Computed values

At the PBEsol level, N substituting for C (site 2 of 5) in SiC in P3m1 (1 in 20) shows a substitution energy of -0.71 eV. According to SevenNet-l3i5 (machine-learned potential), Cd(Al) in ordered Al0.25In0.75N in #215 (1 in 4) has a substitution energy of 4.30 eV. According to PBE, Zr substituting for Ti in TiSi in Cmmm (1 in 16) has a substitution energy of 0.13 eV. At the PBEsol level, Al(Sn) (site 2 of 6) in Sn6C5Ge in #156 (1 in 18) shows a substitution energy of -1.76 eV.